DFT results

Q: What does DFT-r2SCAN give for MoRu4Co [R3] (remark: without LO-TO splitting)?
A: The highest optical phonon frequency at Γ is 243 cm^-1.

Q: What does DFT-HSE06 give for YSc2InN4 [Pmm2]?
A: The theoretical VBM–CBM gap is 1.8 eV.

Q: What does HISS give for Ti3WAl4 [C2/m]?
A: The electronic density of states near the Fermi level (within about 0.2 eV) is 0.435 states/eV per atom.

Task: estimate the PET-OMat-S+D3(BJ) (machine-learned potential) result for SnHg2ZnTe4 [P3m1].
Answer: average volume per atom 35 Å^3/atom

Task: estimate the DFT-r2SCAN result for tetragonal BaNiGe (barium nickel germanide) [#129].
Answer: phonon-limited basal-plane resistivity at 300 K 32.07 μΩ·cm, e-ph resistivity at 300 K (I ∥ c) 86.71 μΩ·cm, total EPC strength λ 0.415 and average distance an electron travels between collisions at 300 K 6.249 nm

Q: What does PET-OMAD-S (machine-learned potential) give for rhombohedral AlB4N3P2 [#160] (-1% biaxial strain in the (0001) plane)?
A: The strain energy is 2.842 meV per atom and the mean in-plane stress σ_∥ (positive = tensile) is -5.074 GPa.

Task: estimate the DFT-PBEsol result for monoclinic ZrTa2Nb2 intermetallic [#12].
Answer: minimum optical phonon frequency ω_min at the Γ point (imaginary modes negative) 69.32 cm^-1

Task: estimate the PBEsol+SOC result for TiAg3 [P63/mmc].
Answer: electronic density of states near the Fermi level (within about 0.2 eV) 1.055 states/eV per atom, largest atomic spin magnetic moment 0.629 Bohr magnetons and maximum absolute m_orb over all atomic sites 0.010 Bohr magnetons

Task: estimate the PET-OMAD-S (machine-learned potential) result for trigonal Cd3Se2Te [#156] (remark: without LO-TO splitting).
Answer: highest optical phonon frequency at Γ 192 cm^-1

Q: What does PET-OMAD-S (machine-learned potential) give for YCdCu [I4mm]?
A: The Voigt–Reuss–Hill shear modulus is 22.62 GPa, the Hill Young's modulus E_H is 61.24 GPa, the c11 is 88.10 GPa, the c12 is 51.91 GPa, the c13 is 67.41 GPa and the c33 is 80.76 GPa.

Q: What does SG4 give for tetragonal Cu3Al intermetallic [#139]?
A: The theoretical VBM–CBM gap is 0.0 eV.

Q: What does DFT (LDA) give for monoclinic LiCu2VSe3S [#8]?
A: The bulk modulus K is 29 GPa.

Task: estimate the r2SCAN-L result for tetragonal Ca4S3Se [#123] (at 0.5 GPa).
Answer: average volume per atom 23 Å^3/atom

Task: estimate the DFT-PBEsol result for orthorhombic Hf2TaSi6 (hafnium tantalum silicide) [#21].
Answer: heat of formation -0.6 eV atom⁻¹

Q: What does DFT-HSE06 give for cubic ZnPtSn intermetallic [#216] (on the lattice of MgPtSn)?
A: The theoretical VBM–CBM gap is 0.0 eV.

Task: estimate the DFT-HSE06 result for tetragonal In2GaF5 (indium gallium fluoride) [#107] (+2% uniaxial strain along [110], other dimensions held).
Answer: theoretical VBM–CBM gap 3.5 eV

Task: estimate the DFT-r2SCAN result for tetragonal Ru2Al3 intermetallic [#139] (-3% biaxial strain in the (110) plane).
Answer: theoretical VBM–CBM gap 0.0 eV

Q: What does SG4 give for monoclinic Sc3In3Al2N8 (scandium indium aluminum nitride) [#10]?
A: The theoretical direct band gap is 2.095 eV.

Q: What does DFT-r2SCAN give for rhombohedral Ga2Al2As3Bi [#160] (remark: without LO-TO splitting)?
A: The highest optical phonon frequency at Γ is 357 cm^-1.

Q: What does GW (G0W0 from PBEsol) give for tetragonal Mg3Zn2O5 (magnesium zinc oxide) [#139] (at 12 GPa)?
A: The theoretical VBM–CBM gap is 4.6 eV.

Q: What does PET-MAD-S 1.6 (machine-learned potential) give for monoclinic SnGe5S2Te4 [#8] (-1% uniaxial strain along [100])?
A: The average volume per atom is 27 Å^3/atom.

Task: estimate the Stillinger-Weber (force field) result for Cd3ZnTe4 [Pmm2].
Answer: bulk modulus K 45 GPa

Q: What does PBEsol+DMFT give for Mo2GaC MAX phase [P63/mmc]?
A: The highest long-lived on-site d-electron moment in the paramagnetic (PM) phase is 0.088 Bohr magnetons, the largest instantaneous d-electron local moment is 1.748 Bohr magnetons and the effective mass enhancement is 1.099.

Task: estimate the HISS result for β-tungsten monoboride [#63] (-2.4% uniaxial strain along [010]).
Answer: electronic density of states near the Fermi level (within about 0.2 eV) 0.285 states/eV per atom, avg. Fermi velocity v_F 8.394 10⁵ m/s, strain energy 9.633 meV per atom and uniaxial stress σ (positive in tension) -13.06 GPa